{"formula": "tetragonal La2MgBi4", "sg": "#115", "xc": "r²SCAN", "formation energy [eV per atom]": -0.80}